Computed values

1. non-crystalline SiO2 with 4.1 surface OH groups per square nanometer, reaction O-H* + Hf(MeCp)2Me(OMe) → O-Hf(MeCp)2Me* + MeOH (Hf(MeCp)2Me(OMe) = methoxo(methyl)bis(methylcyclopentadienyl)hafnium), 1.45 nm² cell, gas at 10 Pa: transition-state theory on r²SCAN+rVV10 (remark: this method missed its lab check on sticking probabilities; one patch of a glass that a learned potential made; the reference surface relaxed to a lower form; the slab has a lower form) base-10 logarithm of the Arrhenius A factor for reaction from the adsorbed precursor state in s⁻¹ at 250 °C 11.3, base-10 logarithm of the unimolecular rate constant from the adsorbed state in s⁻¹ at 250 °C 3.7